ωB97X-D3(BJ) predicts that gaseous SbF⁺ (doublet, cation of: antimony monofluoride) has a Sb–F separation of 1.848 Å.
ωB97X-D3(BJ) gives gaseous SbF2Cl (name: chlorodifluoroantimony) a center–ligand internuclear distance R(Sb–F) of 1.893 Å, a Sb–Cl separation of 2.308 Å, a Cl–Sb–F interatomic angle of 96 ° and a θ_F-Sb-F of 94 °.